Calculated properties

1. Sr2Cu(BO3)2 (space group P21/c): r²SCAN electron DOS mass m$_{de}$ 7.8 m_e, effective density of states in the conduction band at 300 K 5.5e+20 cm⁻³, separation between the lowest conduction band and the next one of the same spin 0.00 eV, spin splitting between the conduction band edges 2.50 eV, m$_{h}$ 3.2 m_e, density of states effective mass of holes 1.9 m_e
2. V$_{4}$Fe$_{2}$O$_{13}$ (space group #14): r2SCAN+U electron DOS mass m$_{de}$ 9.2 m_e, effective density of states in the conduction band at 300 K 7e+20 cm⁻³, separation between the lowest conduction band and the next one of the same spin 0.00 eV, m$_{h}$ 6.6 m_e, density of states effective mass of holes 6.1 m_e, N$_{v}$ at 300 K 3.7e+20 cm⁻³
3. PuMnRa$_{2}$O$_{6}$ (space group #69): r2SCAN+U electron DOS mass m$_{de}$ 23 m_e, effective density of states in the conduction band at 300 K 2.8e+21 cm⁻³, separation between the lowest conduction band and the next one of the same spin 0.14 eV, m$_{h}$ 2.4 m_e, density of states effective mass of holes 3.6 m_e, N$_{v}$ at 300 K 1.7e+20 cm⁻³
4. SrSeO$_{3}$ (space group #62): r²SCAN electron DOS mass m$_{de}$ 7.0 m_e, effective density of states in the conduction band at 300 K 4.7e+20 cm⁻³, spacing of the two lowest CBs 0.00 eV, m$_{h}$ 2.8 m_e, density of states effective mass of holes 8.1 m_e, N$_{v}$ at 300 K 5.7e+20 cm⁻³
5. VSr$_{3}$O$_{6}$ (space group #36): r²SCAN electron DOS mass m$_{de}$ 11 m_e, effective density of states in the conduction band at 300 K 8.7e+20 cm⁻³, separation between the lowest conduction band and the next one of the same spin 0.00 eV, m$_{h}$ 19 m_e, density of states effective mass of holes 9.8 m_e, N$_{v}$ at 300 K 7.6e+20 cm⁻³
6. NaLi$_{2}$FeCO$_{7}$P (space group #4): r2SCAN+U electron DOS mass m$_{de}$ 25 m_e, effective density of states in the conduction band at 300 K 3.1e+21 cm⁻³, separation between the lowest conduction band and the next one of the same spin 0.00 eV, m$_{h}$ 13 m_e, density of states effective mass of holes 14 m_e, N$_{v}$ at 300 K 1.4e+21 cm⁻³
7. orthorhombic inverse perovskite Ca$_{3}$GeO (space group #62): r²SCAN electron DOS mass m$_{de}$ 0.35 m_e, effective density of states in the conduction band at 300 K 5.2e+18 cm⁻³, spacing of the two lowest CBs 0.01 eV, m$_{h}$ 0.17 m_e, density of states effective mass of holes 0.34 m_e, N$_{v}$ at 300 K 5e+18 cm⁻³
8. VFeMg$_{14}$O$_{16}$ (space group #123): r2SCAN+U electron DOS mass m$_{de}$ 27 m_e, effective density of states in the conduction band at 300 K 3.6e+21 cm⁻³, separation between the lowest conduction band and the next one of the same spin 0.00 eV, density of states effective mass of holes 27 m_e, N$_{v}$ at 300 K 3.6e+21 cm⁻³, energy offset ΔE to the next same-spin valence band 0.00 eV
9. Nb$_{4}$O$_{5}$ (space group #137): r²SCAN electron DOS mass m$_{de}$ 4.5 m_e, effective density of states in the conduction band at 300 K 2.4e+20 cm⁻³, separation between the lowest conduction band and the next one of the same spin 0.00 eV, m$_{h}$ 2.1 m_e, density of states effective mass of holes 3.2 m_e, N$_{v}$ at 300 K 1.4e+20 cm⁻³
10. tetragonal CaCl$_{2}$: r2SCAN+rVV10 electron DOS mass m$_{de}$ 0.96 m_e, effective density of states in the conduction band at 300 K 2.3e+19 cm⁻³, spacing of the two lowest CBs 0.22 eV, m$_{h}$ 2.2 m_e, density of states effective mass of holes 2.1 m_e, N$_{v}$ at 300 K 7.9e+19 cm⁻³
11. C$_{16}$H$_{12}$FeN$_{8}$ (space group #15): r2SCAN+rVV10 electron DOS mass m$_{de}$ 13 m_e, effective density of states in the conduction band at 300 K 1.2e+21 cm⁻³, spacing of the two lowest CBs 0.00 eV, m$_{h}$ 1.9 m_e, density of states effective mass of holes 6.0 m_e, N$_{v}$ at 300 K 3.7e+20 cm⁻³
12. AlGaCu$_{2}$Te$_{4}$ (space group #121): r2SCAN+rVV10 electron DOS mass m$_{de}$ 0.33 m_e, effective density of states in the conduction band at 300 K 4.8e+18 cm⁻³, spacing of the two lowest CBs 1.33 eV, m$_{h}$ 0.44 m_e, density of states effective mass of holes 1.0 m_e, N$_{v}$ at 300 K 2.6e+19 cm⁻³
13. H2BOF3·H2O (space group P21/c): r2SCAN+rVV10 electron DOS mass m$_{de}$ 0.58 m_e, effective density of states in the conduction band at 300 K 1.1e+19 cm⁻³, spacing of the two lowest CBs 1.91 eV, m$_{h}$ 9.0 m_e, density of states effective mass of holes 13 m_e, N$_{v}$ at 300 K 1.1e+21 cm⁻³
14. SbSeI (space group #62): r2SCAN+rVV10 electron DOS mass m$_{de}$ 1.0 m_e, effective density of states in the conduction band at 300 K 2.6e+19 cm⁻³, spacing of the two lowest CBs 0.00 eV, m$_{h}$ 1.2 m_e, density of states effective mass of holes 3.7 m_e, N$_{v}$ at 300 K 1.8e+20 cm⁻³
15. AlAgSeS (space group #24): r²SCAN electron DOS mass m$_{de}$ 0.21 m_e, effective density of states in the conduction band at 300 K 2.5e+18 cm⁻³, spacing of the two lowest CBs 0.91 eV, m$_{h}$ 1.5 m_e, density of states effective mass of holes 2.2 m_e, N$_{v}$ at 300 K 8.2e+19 cm⁻³
16. C$_{13}$H$_{18}$BrClO$_{3}$ (space group #4): r2SCAN+rVV10 electron DOS mass m$_{de}$ 13 m_e, effective density of states in the conduction band at 300 K 1.2e+21 cm⁻³, spacing of the two lowest CBs 0.00 eV, m$_{h}$ 19 m_e, density of states effective mass of holes 11 m_e, N$_{v}$ at 300 K 9.8e+20 cm⁻³